{"compound": "non-crystalline GeSe", "system": "reaction Ge-Se + H2 → Ge-H + H-Se of one molecule with one Ge-Se bond, at one 2.4 Å bond picked as typical, with the attacked Ge bonded to 2 Se and 2 Ge, and the leaving Se to 2 Ge at an angle of 96° to the bond", "method": "rev-vdW-DF2 on r2SCAN+rVV10 geometries", "remark": "the same calculation in r2SCAN+rVV10 missed its lab check on reaction energies; a learned potential made the glass", "ΔrE relative to the infinitely separated molecule and glass, negative if exoergic [eV]": 1.16}
{"compound": "non-crystalline Si2N2O", "system": "reaction Si-N + H2S → Si-SH + H-N of one molecule with one Si-N bond, lowest found in a search over such bonds", "method": "r2SCAN on r2SCAN+rVV10 geometries", "remark": "the same calculation in r2SCAN+rVV10 missed its lab check on reaction energies; a learned potential made the glass", "ΔrE relative to the infinitely separated molecule and glass, negative if exoergic [eV]": -0.36}
{"compound": "hydroxylated m-HfO2(-111) (2.3 terminal OH nm⁻², 2.3 bridging OH nm⁻²)", "system": "reaction O-H* + O-GaMe2* → (O)2GaMe* + CH4 (later ligand exchange; following O-H* + GaMe3 → O-GaMe2* + CH4; the grafted Ga is bonded to one O and one OH of the surface), 1.31 nm² cell", "method": "HSE06-D3(BJ)//r2SCAN+rVV10", "remark": "not checked against measurements", "energy of the separated products relative to the initial state [eV]": 0.70, "ΔE_rxn to the adsorbed products, prior to product desorption [eV]": 0.41, "volatile by-product desorption energy [eV]": 0.28}
{"compound": "non-crystalline SrTiO3", "system": "reaction Sr-O + HF → Sr-F + H-O of one molecule with one Sr-O bond, lowest found in a search over such bonds", "method": "r2SCAN on r2SCAN+rVV10 geometries", "remark": "the same calculation in r2SCAN+rVV10 missed its lab check on reaction energies; a learned potential made the glass; the search is unsure in glasses with a metal; the attacked bond doesn't fully break", "ΔrE relative to the infinitely separated molecule and glass, negative if exoergic [eV]": -2.01}